formula, symmetry, case, functional, remark, result
Au2FeNi, P4mm, -, GGA-PBEsol, -, DOS within ~0.2 eV of EF 0.811 states/eV per atom; mean Fermi speed 3.153 10⁵ m/s; spin polarization near EF -64.40 %; largest local spin magnetic moment μ_spin 2.806 μ_B; spin-orbit-induced magnetic anisotropy energy (positive for an easy axis) -0.128 meV atom⁻¹; magnetocrystalline anisotropy energy density (positive for an easy axis) -1.459 MJ/m³
AgCu2In2NiZr2, P-4m2, -, HSE, -, DOS within ~0.2 eV of EF 0.200 states/eV per atom
Li3Ag2Cu, Amm2, -1% biaxial strain in the (001) plane, GGA-PBEsol, -, "DOS within ~0.2 eV of EF 0.320 states/eV per atom; strain energy per atom 0.826 meV atom⁻¹; average in-plane normal stress (+ tensile, − compressive) -0.877 GPa"
Au6La2Tl, P-3m1, at the lattice parameters of La2Au6Al, GGA-PBEsol, -, DOS within ~0.2 eV of EF 0.434 states/eV per atom
Cr2PdTe6, P-31m, -0.5% axial strain in the [11-20] direction, r²SCAN+rVV10, -, DOS within ~0.2 eV of EF 0.374 states/eV per atom; spin polarization near EF 21.07 %; largest local spin magnetic moment μ_spin 3.102 μ_B; strain energy per atom 0.098 meV atom⁻¹; axial stress under uniaxial loading (tensile positive) -0.223 GPa
As2BaZr, P6_3/mmc, +0.5% (10-10) biaxial strain, r²SCAN, -, "DOS within ~0.2 eV of EF 0.154 states/eV per atom; strain energy per atom 0.500 meV atom⁻¹; average in-plane normal stress (+ tensile, − compressive) 0.647 GPa"
BiO6PtTl, P312, -, r²SCAN, -, DOS within ~0.2 eV of EF 0.146 states/eV per atom
CTa2Ti, Cmmm, -, LDA, -, DOS within ~0.2 eV of EF 0.551 states/eV per atom; mean Fermi speed 3.140 10⁵ m/s
Cu3AsS4, P-43m, -, PBEsol+D3(BJ), -, DOS within ~0.2 eV of EF 0.320 states/eV per atom
IrAl8, I4/mmm, -2.25% biaxial strain in the (110) plane, HISS, -, "DOS within ~0.2 eV of EF 0.332 states/eV per atom; strain energy per atom 12.27 meV atom⁻¹; average in-plane normal stress (+ tensile, − compressive) -6.157 GPa"
AlAuCu2, P4/mmm, -, AM05, -, DOS within ~0.2 eV of EF 0.319 states/eV per atom; mean Fermi speed 9.267 10⁵ m/s
Gd2Zn2In, P4/mbm, on the lattice of Gd2Cu2In, HSE12s, -, DOS within ~0.2 eV of EF 0.505 states/eV per atom; spin polarization near EF -4.42 %; largest local spin magnetic moment μ_spin 7.299 μ_B
PdAuSb2, P-3m1, -, HSE, -, DOS within ~0.2 eV of EF 0.325 states/eV per atom; mean Fermi speed 9.052 10⁵ m/s
IrLa3Ni2Pb3, P-62m, "-2.25% biaxial strain parallel to (0001), zero out-of-plane strain", GGA-PBEsol, -, "DOS within ~0.2 eV of EF 0.475 states/eV per atom; strain energy per atom 15.22 meV atom⁻¹; average in-plane normal stress (+ tensile, − compressive) -4.954 GPa"
CdPb3Se4, P4/mmm, "ε = -4.5% along [110], all other strain components zero", r²SCAN, -, DOS within ~0.2 eV of EF 0.020 states/eV per atom; strain energy per atom 26.45 meV atom⁻¹; axial stress under uniaxial loading (tensile positive) -7.262 GPa
beta-Cr2N, P-31m, -, r²SCAN+rVV10, -, DOS within ~0.2 eV of EF 0.979 states/eV per atom
In4SbSe3, I4/mmm, -0.5% (001) biaxial strain, LDA, -, DOS within ~0.2 eV of EF 0.373 states/eV per atom
SSn3, Pmm2, -, LDA, doubtful, DOS within ~0.2 eV of EF 0.401 states/eV per atom; mean Fermi speed 7.100 10⁵ m/s
TaMoN, P4/nmm, at 3 GPa, r²SCAN, -, DOS within ~0.2 eV of EF 0.255 states/eV per atom
Pd6NiBi, P4/mmm, +2% uniaxial strain along [001], LDA, -, DOS within ~0.2 eV of EF 1.456 states/eV per atom; spin polarization near EF -36.58 %; largest local spin magnetic moment μ_spin 0.586 μ_B; spin-orbit-induced magnetic anisotropy energy (positive for an easy axis) -0.040 meV atom⁻¹; magnetocrystalline anisotropy energy density (positive for an easy axis) -0.428 MJ/m³; orbital moment m_orb of the most strongly magnetic element 0.075 μ_B
FeNbTa4, C2/m, -, rMS-RPBEl, -, DOS within ~0.2 eV of EF 0.785 states/eV per atom; spin polarization near EF 0.10 %; largest local spin magnetic moment μ_spin 1.060 μ_B
GeHfTa, P4/nmm, -, LDA, -, DOS within ~0.2 eV of EF 0.355 states/eV per atom
NbB2, P6/mmm, on the lattice of WB2, SCAN, -, DOS within ~0.2 eV of EF 0.321 states/eV per atom; mean Fermi speed 9.061 10⁵ m/s
AlGeTe3, P2_1/m, at the lattice parameters of InGeTe3, r²SCAN, -, DOS within ~0.2 eV of EF 0.342 states/eV per atom